DFT results

Q: What does ωB97M-V//r2SCAN+rVV10 give for the reaction BCl2* + H* → BCl* + HCl(g) (elimination from an adsorbed fragment; the group's Cl leaves with the other site's H, and its B atom bonds to that site) at the two atoms of one dimer (Ge-BCl2 and Ge-H) on otherwise hydrogen-covered germanium (001)-(2×1) surface (2.56 nm² supercell) (remark: not checked against measurements)?
A: The activation barrier is 2.93 eV.

Q: What does r2SCAN on HSE06 geometries give for Ca on Hf's site next to Nb on Hf's site in monoclinic HfO2 (space group P21/c) (charge 0, spin 1/2, about C1 symmetry, nucleus: O with 3 Hf at 2.04 to 2.19 Å, 2.79 Å from the atom with the most spin) (remark: this charge is never the stable one; the sign means little, as η is near 1)?
A: The quadrupole coupling eQVzz/h of ¹⁷O is 1.30 MHz.

Q: What does rev-vdW-DF2 give for a single Pd adatom on clean GaAs(110) (remark: the same calculation in r2SCAN+rVV10 missed its lab check on metal adatoms; it lies within the top layers, so is no ordinary adatom)?
A: The adsorption energy from the free atom (negative if bound) is -3.582 eV.

Task: estimate the transition-state theory on HSE06-D3(BJ)//r2SCAN+rVV10 with a ωB97M-V cluster correction result for the etch step (*Ge)(*Si)(*SiH)GeH + HF(g) → (*Ge)(*SiH)GeHF + *SiH (HF breaking the Ge-Si back bond) on Si0.5Ge0.5(100)-(2×1), with one H on each dimer atom (at the Ge that starts bonded to H at 1.54, Si at 2.40, Si at 2.46 and Ge at 2.44 Å, whose 2.40 Å bond breaks, 1.22 nm² cell) (remark: r2SCAN+rVV10 missed its lab check on barriers; one random arrangement of the alloy).
Answer: log10 of the rate of crossing the barrier in s⁻¹ (from the gas at 1 Torr, per free site, 25 °C) -27.3, log10 of the rate of crossing the barrier in s⁻¹ (from the gas at 1 Torr, per free site, 250 °C) -14.2, log10 of the rate of crossing the barrier in s⁻¹ (from the gas at 1 Torr, per free site, 600 °C) -7.1, log10 of the rate constant of crossing the barrier in s⁻¹ (from the adsorbed state, 25 °C) -21.1 and log10 of the rate constant of crossing the barrier in s⁻¹ (from the adsorbed state, 250 °C) -7.0